{"compound": "ε-Ti2N", "system": "Ce_{Ti}, 6.25% Ce substitution", "method": "DFT (r2SCAN)", "lattice parameter along the a axis [Å]": 5.009, "c [Å]": 3.062, "average bond length at the dopant site (3 nearest neighbors) [Å]": 2.319, "ΔV_atom/V_atom [%]": 4.333}
{"compound": "In7PAs6", "space_group": "P1, #1", "system": "Sb_{As} (site 2 of 6), 1 out of 12", "method": "DFT (r2SCAN)", "lattice parameter along the a axis [Å]": 4.325, "unit cell dimension b [Å]": 7.483, "c [Å]": 12.95, "average bond length at the dopant site (4 nearest neighbors) [Å]": 2.783, "ΔV_atom/V_atom [%]": 1.621}
{"compound": "ordered PbSe0.25Te0.75", "space_group": "Pm, #6", "system": "Sb_{Pb} (site 3 of 4), 1 out of 16", "method": "DFT (r2SCAN)", "lattice parameter along the a axis [Å]": 7.708, "unit cell dimension b [Å]": 4.469, "c [Å]": 8.028, "average bond length at the dopant site (6 nearest neighbors) [Å]": 3.163, "ΔV_atom/V_atom [%]": -0.501}
{"compound": "Zr4FeGa", "space_group": "P4/mcc", "method": "DFT (r2SCAN)", "lattice parameter along the a axis [Å]": 6.483, "c [Å]": 5.649}
{"compound": "Sc4InS2", "space_group": "P2_1/m, #11", "system": "I_{S}, 1 out of 8", "method": "DFT (r2SCAN)", "lattice parameter along the a axis [Å]": 3.720, "unit cell dimension b [Å]": 12.76, "c [Å]": 6.529, "average bond length at the dopant site (6 nearest neighbors) [Å]": 2.825, "ΔV_atom/V_atom [%]": 3.078}
{"compound": "BeZnGe2As4", "space_group": "I-42m, #121", "system": "Te_{As}, 1 out of 16", "method": "DFT (r2SCAN)", "lattice parameter along the a axis [Å]": 5.607, "c [Å]": 10.99, "average bond length at the dopant site (4 nearest neighbors) [Å]": 2.614, "ΔV_atom/V_atom [%]": 2.590}
{"compound": "V4W3", "space_group": "I4/mmm", "method": "DFT (r2SCAN)", "lattice parameter along the a axis [Å]": 3.070, "c [Å]": 21.30, "crystal density [g/cm³]": 12.49, "mean distance to the closest neighbouring atom [Å]": 2.638, "minimum nearest-neighbour distance [Å]": 2.630}
{"compound": "PtPd12In3", "space_group": "P4/mmm, #123", "system": "Ag_{In} (site 1 of 2), 1 out of 6", "method": "DFT (r2SCAN)", "lattice parameter along the a axis [Å]": 3.959, "c [Å]": 15.97, "average bond length at the dopant site (12 nearest neighbors) [Å]": 2.820, "ΔV_atom/V_atom [%]": -0.380}
{"compound": "RaS2", "space_group": "C2/c", "system": "As substituting for S, 1 in 16", "method": "hybrid DFT (HSE06)", "lattice parameter along the a axis [Å]": 9.566, "unit cell dimension b [Å]": 4.922, "c [Å]": 9.332, "mean separation between the doped site and its nearest neighbour (NN) [Å]": 2.218, "ΔV_atom/V_atom [%]": 1.164}
{"compound": "Zr2WVC4", "system": "(11-20) thin film, around 8 Å in thickness", "method": "DFT (PBEsol)", "lattice parameter along the a axis [Å]": 5.480, "unit cell dimension b [Å]": 10.33, "mean distance to the closest neighbouring atom [Å]": 2.083, "out-of-plane distance between the outermost atoms [Å]": 6.488}
{"compound": "Nb4AlC3", "space_group": "P63/mmc", "method": "DFT (r2SCAN)", "lattice parameter along the a axis [Å]": 3.142, "c [Å]": 24.28, "experiment": "a = 3.13, c = 24.12 Å"}
{"compound": "LaIrSbO", "space_group": "P4/nmm, #129", "method": "DFT (r2SCAN)", "lattice parameter along the a axis [Å]": 4.221, "c [Å]": 9.024, "crystal density [g/cm³]": 9.686, "mean distance to the closest neighbouring atom [Å]": 2.505, "minimum nearest-neighbour distance [Å]": 2.406}
{"compound": "Cd3Zn2S4Te", "space_group": "Imm2, #44", "method": "DFT (r2SCAN)", "lattice parameter along the a axis [Å]": 4.091, "unit cell dimension b [Å]": 4.131, "c [Å]": 29.20}
{"compound": "Hf2Zr5TaN8", "space_group": "P1", "system": "O substituting for N (site 8 of 8), 1 in 16", "method": "DFT (r2SCAN)", "lattice parameter along the a axis [Å]": 3.143, "unit cell dimension b [Å]": 6.318, "c [Å]": 9.972, "average bond length at the dopant site (6 nearest neighbors) [Å]": 2.317, "ΔV_atom/V_atom [%]": -0.013}
{"compound": "CaCoS2", "space_group": "Pmmn, #59", "method": "DFT (r2SCAN)", "lattice parameter along the a axis [Å]": 3.866, "unit cell dimension b [Å]": 4.296, "c [Å]": 8.651, "crystal density [g/cm³]": 3.771, "mean distance to the closest neighbouring atom [Å]": 2.378, "mean Co–neighbor distance (5 nearest neighbors) [Å]": 2.221}
{"compound": "Cu2ZnPbTe4", "space_group": "Fmm2, #42", "method": "DFT (PBEsol)", "lattice parameter along the a axis [Å]": 8.691, "unit cell dimension b [Å]": 8.687, "c [Å]": 12.21, "crystal density [g/cm³]": 6.555, "mean distance to the closest neighbouring atom [Å]": 2.609, "mean Zn–neighbor distance (4 nearest neighbors) [Å]": 2.632}
{"compound": "YSi2TaO8", "space_group": "I-4m2, #119", "method": "DFT (PBEsol)", "lattice parameter along the a axis [Å]": 6.665, "c [Å]": 5.944, "crystal density [g/cm³]": 5.711, "mean distance to the closest neighbouring atom [Å]": 1.722, "mean Si–neighbor distance (4 nearest neighbors) [Å]": 1.638}
{"compound": "Au5SiSb", "space_group": "P4/mmm, #123", "system": "Ga_{Au} (12-fold site), 1 out of 20", "method": "DFT (r2SCAN)", "lattice parameter along the a axis [Å]": 4.310, "c [Å]": 7.107, "average bond length at the dopant site (12 nearest neighbors) [Å]": 3.037, "ΔV_atom/V_atom [%]": 0.345}
{"compound": "ZrInSn", "space_group": "Cmcm", "method": "DFT (r2SCAN)", "lattice parameter along the a axis [Å]": 4.170, "unit cell dimension b [Å]": 15.57, "c [Å]": 4.197, "crystal density [g/cm³]": 7.915, "mean distance to the closest neighbouring atom [Å]": 2.971, "minimum nearest-neighbour distance [Å]": 2.960}
{"compound": "orpiment (As2S3)", "space_group": "P21/c", "system": "Br substituting for S (site 1 of 3), 1 in 24", "method": "r2SCAN+D3(BJ)", "lattice parameter along the a axis [Å]": 4.185, "unit cell dimension b [Å]": 9.692, "c [Å]": 12.26, "average bond length at the dopant site (2 nearest neighbors) [Å]": 2.780, "ΔV_atom/V_atom [%]": -0.551}
{"compound": "MoRu6Co3", "space_group": "P3m1, #156", "system": "Ir_{Co} (next to 9 Co and 3 Mo), 16.7% Ir substitution", "method": "DFT (PBEsol)", "lattice parameter along the a axis [Å]": 2.676, "c [Å]": 20.82, "average bond length at the dopant site (12 nearest neighbors) [Å]": 2.662, "ΔV_atom/V_atom [%]": 1.368}
{"compound": "gamma-GaSe", "space_group": "R3m", "system": "In substituting for Ga (site 2 of 2), 1 in 14", "method": "r2SCAN+D3(BJ)", "lattice parameter along the a axis [Å]": 3.774, "average bond length at the dopant site (4 nearest neighbors) [Å]": 2.613, "ΔV_atom/V_atom [%]": 1.432}
{"compound": "Y4Ag", "space_group": "I4/mmm", "method": "DFT (r2SCAN)", "lattice parameter along the a axis [Å]": 3.573, "c [Å]": 23.34, "crystal density [g/cm³]": 5.164, "mean distance to the closest neighbouring atom [Å]": 3.308, "minimum nearest-neighbour distance [Å]": 3.131}
{"compound": "ordered GaTe0.625Se0.375", "space_group": "Pm, #6", "method": "r2SCAN+D3(BJ)", "lattice parameter along the a axis [Å]": 6.828, "unit cell dimension b [Å]": 3.959, "c [Å]": 16.74, "crystal density [g/cm³]": 5.259, "mean distance to the closest neighbouring atom [Å]": 2.502, "lattice parameter β (conventional cell) [degrees]": 90.74}